{"compound": "Y₃Pa₂Ir₂", "space_group": "C2", "method": "r²SCAN", "volumetric mass density [g/cm3]": 10.15, "decomposition energy (negative if stable) [meV per atom]": 75, "cohesive energy [eV/atom]": 6.19, "D(E_F) [per eV per atom]": 1.19}